At the r²SCAN level, La5Cu4AuAl15 [I4mm, no. 107] shows a spectral extent of optical hyperbolicity of 0.00 eV and an absorptive part ε2 of the interband dielectric function averaged from 800 to 2500 nm of 38.

According to r²SCAN, RhIn4 [P4/mmm] has a spectral extent of optical hyperbolicity of 0.00 eV and an absorptive part ε2 of the interband dielectric function averaged from 800 to 2500 nm of 32.

At the r²SCAN level, Y2Ni2Ge [C2/c, no. 15] shows a spectral extent of optical hyperbolicity of 0.00 eV and an absorptive part ε2 of the interband dielectric function averaged from 800 to 2500 nm of 38.

At the r2SCAN+rVV10 level, LaRhSb2 [P4/nmm] shows a spectral extent of optical hyperbolicity of 0.00 eV and an absorptive part ε2 of the interband dielectric function averaged from 800 to 2500 nm of 39.

At the r²SCAN level, Pt2AuGe4 [C2/m, no. 12] shows a spectral extent of optical hyperbolicity of 0.00 eV and an absorptive part ε2 of the interband dielectric function averaged from 800 to 2500 nm of 44.

According to r²SCAN, Sr2Ag3Ga2 [Cmcm, no. 63] has a spectral extent of optical hyperbolicity of 0.00 eV and an absorptive part ε2 of the interband dielectric function averaged from 800 to 2500 nm of 38.

According to r²SCAN, Li3Pd2Ga3 [R3m, no. 160] has a spectral extent of optical hyperbolicity of 0.00 eV and an absorptive part ε2 of the interband dielectric function averaged from 800 to 2500 nm of 33.

According to r²SCAN, Hf4SiN3 [P63/mmc, no. 194] has a spectral extent of optical hyperbolicity of 0.00 eV and an absorptive part ε2 of the interband dielectric function averaged from 800 to 2500 nm of 46.

According to r²SCAN, Y5MgPd6 [Immm] has a spectral extent of optical hyperbolicity of 0.00 eV and an absorptive part ε2 of the interband dielectric function averaged from 800 to 2500 nm of 27.

According to r²SCAN, Ca3Pt2Ga3 [Cmcm, no. 63] has a spectral extent of optical hyperbolicity of 0.00 eV and an absorptive part ε2 of the interband dielectric function averaged from 800 to 2500 nm of 38.

At the r²SCAN level, Zn5Ga [P4/mmm, no. 123] shows a spectral extent of optical hyperbolicity of 0.00 eV and an absorptive part ε2 of the interband dielectric function averaged from 800 to 2500 nm of 72.

At the r²SCAN level, MgHf2Nb3N6 [C2/m, no. 12] shows a spectral extent of optical hyperbolicity of 0.60 eV and an absorptive part ε2 of the interband dielectric function averaged from 800 to 2500 nm of 29.